the reaction Ru(dmbd)* + O* → Ru* + CH3C(CH2)C(CH2)(CH3)O* on Ru(10-11) (dmbd: 2,3-dimethylbutadiene) was studied in rev-vdW-DF2 (remark: the saddle is only one stage's, and another may be higher; DFT didn't follow the whole path), where its Ru-C distance in the transition state (breaking bond) equals 3.63 Å, its C-O distance in the transition state (forming bond) equals 1.50 Å, its magnitude of the transition state's imaginary frequency (rigid slab) equals 46 cm-1, its net Bader charge on the adsorbate in the transition state equals -1.05 e and its zero-point correction to the forward barrier equals 0.00 eV.